Computed values

gas-phase reaction Zr(SH)4 → Zr(SH)3 + SH
functional: r²SCAN-D4//PBE0-D3(BJ)
remark: not checked against measurements
enthalpy of bond dissociation at 298 K: 370.5 kJ mol⁻¹

gas-phase reaction Zr(OH)(OMe)3 → Zr(OH)(OMe)2 + OMe
functional: CCSD(T)//PBE0-D3(BJ)
remark: not checked against measurements
enthalpy of bond dissociation at 298 K: 473.1 kJ mol⁻¹